Computed values

zinc-blende InP [F-43m], vacancy of P, charge +2, spin 1/2, about C3v symmetry, nucleus: P with 4 In at 2.51 to 2.59 Å, 5.05 Å from the atom with the most spin, mean of 3 alike | DD-PBE0 on HSE06 geometries (remark: this charge is never the stable one) | ∫(ρ↑ − ρ↓) dV over the atom's Voronoi cell 0.017 electrons
clean Ru(0001), tetrakis(dimethylamido)hafnium adsorbed on a full inhibitor layer of 1,2,4-triazole (bound by triazole → C2H3N3*; 3.8 per nm²), less one molecule per cell,, 1.57 nm² surface unit cell | r2SCAN+rVV10 (remark: it binds more strongly between the inhibitors) | shortest adsorbate–surface H–Ru distance (H of the adsorbate, Ru of the surface) 2.79 Å | Hf height of the precursor above the pristine layer's top heavy atom 3.0 Å | adsorbate net charge from Bader analysis -0.01 e
AlAs, diffusion of interstitial Cl, path: the lowest for long-range travel, charge +1 | r2SCAN (remark: not checked against measurements) | migration barrier at a hydrostatic volumetric strain of -1.5% 1.296 eV | migration barrier at a hydrostatic volumetric strain of +1.5% 1.251 eV | migration energy at -2% biaxial strain in the (001) plane for the most favorable orientation 1.181 eV | migration energy at +2% biaxial strain in the (001) plane for the most favorable orientation 1.187 eV | migration energy at -1% strain under uniaxial stress along [110], most favorable orientation 1.301 eV | migration energy at +1% strain under uniaxial stress along [110], most favorable orientation 1.300 eV
gas-phase reaction ZnMe(OMe) → ZnMe + OMe | a collision-limit estimate on r2SCAN-D4//PBE0-D3(BJ) (remark: not checked against measurements) | log10 of an upper bound on the high-pressure rate constant in s⁻¹ at 200 °C -20.1 | log10 of an upper bound on the high-pressure rate constant in s⁻¹ at 300 °C -13.5 | log10 of an upper bound on the high-pressure rate constant in s⁻¹ at 400 °C -8.9
amorphous In-Ga-Zn oxide (In:Ga:Zn = 1:1:2), O atom (bonded to 1 In and 2 Zn; 3.50 Å from the defect) at an O vacancy (charge 0; the missing O was bonded to 1 In and 3 Zn; nearest metals In at 1.6 Å, Zn at 1.8 Å, Zn at 2.3 Å, Zn at 2.4 Å and Ga at 3.6 Å) | r2SCAN (remark: not checked against measurements; a learned potential made the glass; with the core hole its sign may differ) | O 1s XPS binding energy shift (initial-state approximation) referenced to the mean of all O sites in the defect-free film -0.75 eV | initial-state O 1s core-level binding energy shift relative to the same atom in the defect-free structure -0.11 eV
fluorine interstitial defect in amorphous In-Ga-Zn oxide of metal composition In:Ga:Zn = 1:3:6, fluoride site at q = -1, F–Ga bond lengths 1.91 and 2.02 Å, Fermi level at the CBM, referenced to ½F2 | HSE06 (remark: a learned potential made the glass; not checked against measurements; one site in one model) | formation energy in charge state -1 -3.40 eV
clean GaAs(110), reaction As2(g) → As2* (adsorption of a growth species), 1.35 nm² cell | HSE06-D3(BJ)//r2SCAN+rVV10 (remark: not checked against measurements) | ΔE_ads (negative when energetically favorable) -1.59 eV
non-crystalline In–Ga–Zn oxide with [In]:[Ga]:[Zn] = 4:1:1, 10 non-hydroxyl O atoms (those within 4 Å of the defect) at interstitial H (charge +1; as a hydroxyl; nearest metals Zn at 2.3 Å, In at 2.6 Å, Ga at 2.7 Å, In at 2.7 Å and In at 2.9 Å) | r2SCAN (remark: not checked against measurements; a learned potential made the glass; includes a lasting rearrangement of the glass; without the cell's charged background, about 0.2 eV higher per unit of positive charge) | site-averaged initial-state O 1s CLBE shift relative to the same sites without the defect 0.27 eV
Me-amd overlayer on the mixed Co/Si-terminated (110) face of CoSi2, 1.21 nm² cell, Me-amd: N,N'-dimethylacetamidinate | r2SCAN+rVV10//rev-vdW-DF2 (remark: not checked against measurements; the surface itself rearranges; a forced packing, past saturation) | adlayer formation energy per adsorbate at 4.1 nm⁻², from CH4(g), NH3(g) and H2(g) 4.17 eV
gas-phase conversion of InF3 to In(CH3O)F2 via protonolysis by CH3OH with release of HF | collision-limit rate theory on CCSD(T)//ωB97X-D3(BJ) (remark: the same calculation in ωB97M-V missed its lab check on rates; no saddle was found, and the real rate may be far lower) | upper-bound log₁₀[k_∞(100 °C)/(cm³ molec⁻¹ s⁻¹)] -11.7 | upper-bound log₁₀[k_∞(200 °C)/(cm³ molec⁻¹ s⁻¹)] -11.2 | upper-bound log₁₀[k_∞(300 °C)/(cm³ molec⁻¹ s⁻¹)] -10.9 | upper-bound log₁₀[k_∞(400 °C)/(cm³ molec⁻¹ s⁻¹)] -10.6
NiO(100), bare before modification, with each of 2.9 O per nm² replaced by 2 Cl, removal of one surface atom as NiCl2(g), surface unit cell of 1.38 nm² | r2SCAN+rVV10 (remark: not checked against measurements; a rebuilt layer, which a real surface needn't reach; an upper bound) | minimum removal energy over the sites sampled, any ligands coming from the surface 2.53 eV
atomic N adsorbed on Rh(111) precovered with 9.9 O per nm², 1.01 nm² cell | rev-vdW-DF2 (remark: this method missed its lab check on clean surfaces; the layer rearranges into a higher form than its reference, and a lower one may exist; the search may have missed a lower arrangement of the layer) | formation energy (reference species: NH3(g), H2(g)) 1.98 eV | shift in adsorption energy vs. the clean surface (positive if weaker) 1.63 eV
ionizing electron–Li(O2CH) collision yielding neutral Li, a rearranged O2CH cation and 2 free electrons in the gas phase | B2GP-PLYP-D3(BJ)//ωB97X-D3(BJ) (remark: not checked against measurements) | thermodynamic threshold (T = 0 K) 12.78 eV
polar orthorhombic Hf0.5Zr0.5O2 (space group 29) with cation-site Sb at 18.8% and compensating O vacancies on 4.69% of the O sublattice, zero external stress, one Hf13Zr13Sb6O61 SQS supercell, one domain, index 1 for the long axis and 3 for the polar axis, pointing along P relative to fluorite | r2SCAN+rVV10 | clamped-ion e33 0.65 C/m2 | e33 − e33^(0), with e33^(0) the clamped-ion term -1.64 C/m2 | clamped-ion elastic constant C33 390 GPa
hafnon (HfSiO4), interstitial B | G₀W₀@r2SCAN + r2SCAN relaxation energies (remark: a lower state may be missing; the host's gap may be too narrow; not converged with the cell's size; not checked against measurements) | (-/+) level relative to the valence band maximum 5.65 eV
TaN [P-6m2], WC-type structure, in tension along [0001], other stresses relaxed | RPBE | true stress σ at a tensile strain of 15% 77.4 GPa
pair of neutral Ar and Ca atoms in vacuum, collision: head-on, energy: CM frame, electronic state: lowest found | scalar-relativistic MP2 (remark: not checked against measurements) | distance of closest approach at 1 eV 2.386 Å | distance of closest approach at 3 eV 2.027 Å | distance of closest approach at 10 eV 1.677 Å | distance of closest approach at 30 eV 1.347 Å | distance of closest approach at 100 eV 0.983 Å | distance of closest approach at 300 eV 0.725 Å
gas-phase reaction Si(CH3)3(OC(CF3)(CHC(CF3)(O))) → Si(CH3)3(OH) + CF3CCC(CF3)O | r2SCAN+rVV10//PBE0-D3(BJ) (remark: the same calculation in ωB97M-V missed its lab check on main-group barriers) | activation enthalpy ΔH‡ at 298 K, one step 302.2 kJ mol⁻¹
the gas-phase dissociative electron attachment e⁻ + RuOCl3 → RuCl3 + O⁻ | B2GP-PLYP-D3(BJ)//ωB97X-D3(BJ) (remark: not checked against measurements) | thermodynamic threshold (T = 0 K) 3.21 eV
OH-terminated α-cristobalite SiO2(101) bearing 4.9 single Si–OH groups per square nanometer, C atom (in a molecule with no bond to the surface; bonded to 2 H, N and C) of intact adsorbed (3-aminopropyl)triethoxysilane, θ = 0.61 nm⁻² | r2SCAN+rVV10 | shortest C–H bond length 1.09 Å | longest C–H bond length 1.10 Å | d_C-N 1.47 Å | r(C-C) 1.52 Å | vertical position with respect to the top non-H surface atom prior to adsorption 2.8 Å
Cu [Fm-3m, #225], cleavage fracture on a (111) plane decorated with Se_Cu substitutional defects, selenium sheet concentration 4.52/nm², equivalent to 1 in every 4 primitive planar cells, neutral supercell, to be split at an interlayer distance of 2.06 Å, Se in the still intact crystal | r2SCAN | partial charge on selenium from Bader analysis -0.49 e | closest Se-Cu contact 2.527 Å | length increase ΔL perpendicular to the sheet 0.19 Å
InGaZnO4 (amorphous), Zn atom (bonded to 4 O; 3.76 Å from the defect) at an O vacancy holding two H (charge +2; as one H on metal and a hydroxyl; the missing O was bonded to 1 Ga and 3 Zn; nearest metals Zn at 1.8 Å, Zn at 1.9 Å, Zn at 2.7 Å, Ga at 3.1 Å and In at 3.4 Å) | LAK on r2SCAN geometries (remark: such values missed their lab check; a learned potential made the glass) | ⁶⁷Zn C_Q 29.5 MHz
the gas-phase dissociative electron attachment e⁻ + SiH2(iPr) → SiH(iPr) + H⁻ | B2GP-PLYP-D3(BJ)//ωB97X-D3(BJ) (remark: not checked against measurements) | thermodynamic threshold (T = 0 K) 2.38 eV
breakdown of CH3CCCCH3 already adsorbed on Al/Ni-terminated NiAl(110) into CH3CC* and CH3C* | harmonic transition-state theory on RPBE//rev-vdW-DF2 | log10(k_1/s⁻¹), forward step, T = 200 °C -0.2 | log10(k_1/s⁻¹), forward step, T = 300 °C 2.2 | log10(k_1/s⁻¹), forward step, T = 400 °C 3.9 | log10 of the reverse rate constant in s⁻¹ at 300 °C, per site at unit coverages 3.9